Computed values

crystal  symmetry  system  method  remark  photon energy at which the absorption coefficient reaches 1 μm⁻¹ [eV]
Ge2SeS2  Cc  gap: HSE06, wavelength: 589, thickness: 500  r²SCAN+rVV10 with independent particles and HSE06's gap, where absorption reaches 1 per μm  by direct transitions alone, 0.33 eV above the indirect gap  2.52
TiGeO4  Cmmm  -  r²SCAN with independent particles and HSE06's gap, where absorption reaches 1 per μm  0.70 eV above the gap  3.60
Mg4Te3Se  P-4m2  -  r²SCAN+rVV10 with independent particles and HSE06's gap, where absorption reaches 1 per μm  -  3.15
Ba2Fe2As4O11  I4/mcm  gap: HSE06, wavelength: 589, thickness: 500  r²SCAN+U with independent particles and HSE06's gap, where absorption reaches 1 per μm  -  3.84
Cu2MoO5  C2/m  -  r²SCAN with independent particles and HSE06's gap, where absorption reaches 1 per μm  by direct transitions alone, 0.11 eV above the indirect gap  3.23
chalcopyrite copper thiogallate  I-42d  -  r²SCAN with independent particles and HSE06's gap, where absorption reaches 1 per μm  -  2.26
Na2NpSe3  C2/m  gap: HSE06, wavelength: 248, thickness: 500  r²SCAN+rVV10 with independent particles and HSE06's gap, where absorption reaches 1 per μm  -  2.38
ZrV2O7  Pa-3  gap: HSE06, wavelength: 248, thickness: 500  r²SCAN+U with independent particles and HSE06's gap, where absorption reaches 1 per μm  by direct transitions alone, 0.11 eV above the indirect gap  4.16
RbLiBeTe2  Cmme  gap: HSE06, wavelength: 589, thickness: 500  r²SCAN+rVV10 with independent particles and HSE06's gap, where absorption reaches 1 per μm  by direct transitions alone, 0.62 eV above the indirect gap  3.75
Bi2SeS2  R-3m  -  r²SCAN with independent particles and HSE06's gap, where absorption reaches 1 per μm  by direct transitions alone, 0.53 eV above the indirect gap  2.15
monazite-type bismuth orthoarsenate  -  -  r²SCAN with independent particles and HSE06's gap, where absorption reaches 1 per μm  by direct transitions alone, 0.17 eV above the indirect gap  4.98
γ-Si3N4  Fd-3m  -  r²SCAN with independent particles and HSE06's gap, where absorption reaches 1 per μm  1.14 eV above the gap  5.93